DFT results

Q: What does DFT-PBEsol give for C5Si7 (P3m1, no. 156) (at a pressure of 4.5 GPa) (remark: doubtful: the k-mesh, or the interpolation on it, may be too coarse)?
A: The volumetric strain is -2.764 %.

Q: What does DFT-PBEsol give for Co3PdSi4 (R3) (at 12 GPa)?
A: The volumetric strain is -4.674 %.

Q: What does DFT-r2SCAN give for RbTe2Se6 (R-3m) (at 3 GPa)?
A: The volumetric strain is -9.646 %.

Q: What does DFT-r2SCAN give for ordered W0.5Mo0.5O3 (P4/mmm, no. 123) (at a pressure of 4 GPa)?
A: The volumetric strain is -1.581 %.

Task: estimate the DFT-PBE result for Ir2GdKS6 (P4/mmm, no. 123) (at a pressure of 4 GPa) (remark: doubtful).
Answer: volumetric strain -3.968 %

Q: What does rev-vdW-DF2 give for Ge2ScGaS5 (P3m1, no. 156) (at a pressure of 6 GPa)?
A: The volumetric strain is -8.704 %.

Task: estimate the DFT-PBEsol result for ordered BaHf0.5Zr0.5O3 (P4/mmm, no. 123) (at a pressure of 1.5 GPa).
Answer: volumetric strain -0.866 %

Q: What does DFT-PBEsol give for Fe2PBr (R-3m, no. 166) (at a pressure of 3 GPa)?
A: The volumetric strain is -2.418 %.

Q: What does DFT-PBEsol give for AlIn2ScO6 (R3, no. 146) (at a pressure of 5 GPa)?
A: The volumetric strain is -2.562 %.

Q: What does DFT-PBE give for RuCoSi4 (P4/mmm) (at 4 GPa)?
A: The volumetric strain is -2.205 %.

Task: estimate the DFT-PBEsol result for RbLiTa2O6 (R32) (at 10 GPa).
Answer: volumetric strain -6.702 %

Task: estimate the DFT-PBEsol result for zirconium sulfocarbide MAX phase (P6_3/mmc, no. 194) (at a pressure of 5 GPa).
Answer: volumetric strain -2.583 %

Task: estimate the DFT-PBEsol result for WRuCN (P-6m2, no. 187) (at a pressure of 3 GPa).
Answer: volumetric strain -0.842 %

Task: estimate the DFT-PBEsol result for V2Ti3CN4 (R3m, no. 160) (at a pressure of 3 GPa).
Answer: volumetric strain -0.943 %

Q: What does DFT-PBE give for Cs2FI (R-3m, no. 166) (at a pressure of 6 GPa)?
A: The volumetric strain is -22.78 %.

Q: What does DFT-PBEsol give for PtRuBe2 (P4/mmm, no. 123) (at a pressure of 2 GPa)?
A: The volumetric strain is -0.818 %.

Q: What does PBE+D3(BJ) give for ordered W0.75Mo0.25S2 (P-6m2, no. 187) (at a pressure of 6 GPa)?
A: The volumetric strain is -7.633 %.

Task: estimate the DFT-PBE result for ordered Ba0.5Sr0.5ZrS3 (P-6m2, no. 187) (at a pressure of 4 GPa).
Answer: volumetric strain -7.613 %

Q: What does DFT-PBEsol give for Sr2ZrTiO6 (I4/m) (at 3 GPa)?
A: The volumetric strain is -1.722 %.

Q: What does DFT-r2SCAN give for SrAl2SnO6 (I-42m) (at 6 GPa)?
A: The volumetric strain is -3.073 %.

Q: What does DFT-PBEsol give for LiZn4PBi2 (P4/mmm) (at 1.5 GPa)?
A: The volumetric strain is -4.184 %.

Q: What does rev-vdW-DF2 give for In2PI (P-6m2, no. 187) (at a pressure of 2 GPa)?
A: The volumetric strain is -10.41 %.

Task: estimate the DFT-PBEsol result for ordered Zr0.5Ti0.5Se2 (P-4m2, no. 115) (at a pressure of 4.5 GPa).
Answer: volumetric strain -4.609 %

Task: estimate the DFT (LDA) result for Cd2SSe (P4/mmm) (at 2 GPa).
Answer: volumetric strain -2.174 %